First-principles data

According to r2SCAN+rVV10, EtNH2 adsorbed on α-cristobalite SiO2(101) with 4.9 single silanols per nm² (0.61 intact molecules per nm²) has a shortest hydrogen bond (O-H···N, from the surface's H to the acceptor) of 1.53 Å and a largest change in C-N bond length on adsorption of 0.014 Å.